First-principles data

With r2SCAN, we obtain for Ca3N (P-3m1) a phonon-limited resistivity at 300 K of 8.6 μΩ cm.

Calculations on In₂WN₄ (#227) with r2SCAN+rVV10 yield an energy of formation of -0.23 eV/atom.

With r2SCAN+rVV10, we obtain for Pb₄MgS₅ (#166) an energy of formation of -0.83 eV/atom.

Calculations on Na₂AgPS₄ (#4) with r2SCAN yield a density of 2.84 g/cm³, an energy above competing phases of 22 meV/atom and a cohesive energy of 3.30 eV/atom.

With Meep, on r2SCAN+rVV10 with the gap of HSE06, we obtain for Na₂InAlTe₄ (#82) a wire-grid extinction ratio at 248 nm of 54.8 dB and a wire-grid transmittance at 248 nm of 40 %.

With G₀W₀@r2SCAN, we obtain for CdTiSnSe₄Br₂ (#156) an electrons' onset of fast impact ionisation by G0W0 of 4.6 eV, a computed band gap by G0W0, as the ionisation rates use it of 0.91 eV, a holes' onset of fast impact ionisation by G0W0 of 3.1 eV and a lifetime of electrons 15 eV above the conduction bottom by G0W0 of 0.62 fs.

With r2SCAN, we obtain for Sc₄ZrN₅ (#87) a shear modulus of 174 GPa and a Young's modulus of 414 GPa.

Calculations on Cd₃SeS₂ (#139) with G₀W₀@HSE06 with spin-orbit coupling yield an inversion energy by G0W0 (negative if inverted) of 2.19 eV and a margin of the class by G0W0 of 2.19 eV.

Calculations on TaNb3C4 (Cmmm) with r2SCAN yield a volume of 11.2 Å³/atom.

Calculations on BSe (#166) with optB86b-vdW yield an energy of formation of -0.17 eV/atom.

With r2SCAN, we obtain for ZnAl₃ZrN₅ (#160) a net moment of 0.00 μB/atom.

With Boltzmann equation in PET-MAD, on a structure that the potential relaxed and DFT didn't, we obtain for PdSi₁₂As₆ (#148) (temperature: 300) a mean width of the phonons, as a share of their frequency, at 300 K by the Boltzmann equation in a learned potential of 8.81 %.